* intermetallic Nb5Mo4Pt (space group #123): r2SCAN G 70.4 GPa, E 191 GPa, Poisson ratio 0.36, volumetric mass density 10.4 g/cm³, modulus of hydrostatic compression 225 GPa, universal anisotropy factor A_U 0.61
* Ba4Cr2TaS9 (space group P321): r2SCAN VB effective density of states at 300 K 1.7e+20 per cm³, VB1–VB2 splitting in the spin channel of the VBM 0.00 eV, magnitude of the VBM offset between spin channels 1.36 eV
* intermetallic Sc3Zn2Al (space group #123): r2SCAN Al NQCC (absolute value) 2.79 MHz, highest-frequency Al NQR line 0.837 MHz
* intermetallic MgPd4Pt2 (space group #12): r2SCAN bulk modulus B 183 GPa